Calculated properties

r²SCAN run on a-InGaZnO4 (low density, 4.75 g/cc), O atom (bonded to 1 In, 1 Ga and 1 Zn; 2.91 Å from the defect) at interstitial H (charge -1; as H on metal; nearest metals Ga at 1.5 Å, Ga at 3.2 Å and In at 4.0 Å) (remark: such values missed their lab check; a learned potential made the glass; usually not the lowest form at this charge) finished: quadrupole coupling C_Q of ¹⁷O = 4.77 MHz, field-gradient asymmetry η = 0.41